Computed values

PbGe$_{3}$SSe$_{2}$Te, 2D form | GGA-PBEsol | mixing energy relative to isostructural Pb$_{4}$SSe$_{2}$Te and Ge$_{4}$SSe$_{2}$Te sheets 37.79 meV atom⁻¹